## alpha-gallium nitride, V_Ga-Si_Ga, charge +1, spin 3/2, about C1 symmetry, nucleus: Ga with 4 N at 1.92 to 1.98 Å, 5.16 Å from the atom with the most spin
HSE results
remark: a state with opposed spins is lower; the ground state is unsure; the isotropic part lacks core polarization
gallium-69 hyperfine parameter along the principal axis of weakest coupling: -37.2 MHz
middle principal value of A(⁶⁹Ga) by magnitude: -37.7 MHz
⁶⁹Ga A-tensor eigenvalue of largest magnitude: -38.6 MHz

## indium gallium zinc oxide (InGaZnO4) (P2/m, no. 10), technetium-on-gallium substitution, Ga and Zn ordered in rows, charge +2, spin 1, about Cs symmetry, nucleus: Ga with 4 O at 1.85 to 1.90 Å, 3.26 Å from the atom with the most spin
HSE results
remark: the isotropic part lacks core polarization
gallium-69 hyperfine parameter along the principal axis of weakest coupling: 21.1 MHz
middle principal value of A(⁶⁹Ga) by magnitude: 21.4 MHz
⁶⁹Ga A-tensor eigenvalue of largest magnitude: 25.7 MHz

## β-gallium(III) oxide, V_Ga-N_O, charge -1, spin 1/2, on the Ga site with 4 O at a mean 1.84 Å and the O site with 3 Ga at a mean 1.87 Å, about C1 symmetry, nucleus: Ga with 6 O at 1.89 to 2.14 Å, 4.28 Å from the atom with the most spin
HSE results
remark: this charge is never the stable one; the isotropic part lacks core polarization
gallium-69 hyperfine parameter along the principal axis of weakest coupling: 6.24 MHz
middle principal value of A(⁶⁹Ga) by magnitude: 6.49 MHz
⁶⁹Ga A-tensor eigenvalue of largest magnitude: 9.50 MHz

## zincblende gallium arsenide (F-43m), C_i defect, charge +1, spin 1/2, about C2v symmetry, nucleus: Ga with 1 C at 1.90 Å and 2 As at 2.36 Å, 1.9 Å from the atom with the most spin
HSE results
remark: the isotropic part lacks core polarization
gallium-69 hyperfine parameter along the principal axis of weakest coupling: -120 MHz
middle principal value of A(⁶⁹Ga) by magnitude: -121 MHz
⁶⁹Ga A-tensor eigenvalue of largest magnitude: -125 MHz